First-principles data

HSEsol run on YZrNb2Ge2 (space group P4mm, tetragonal) finished: calculated energy gap = 0.0 eV
HSE06 run on MgCdSe2 (space group P1, triclinic) finished: calculated energy gap = 2.3 eV
B1WC run on SrThBr6 (space group R-3), -1% biaxial strain in the (0001) plane finished: calculated energy gap = 5.4 eV
BEEF-vdW run on In2Bi2Se5 (space group P-3m1, trigonal) finished: calculated energy gap = 0.0 eV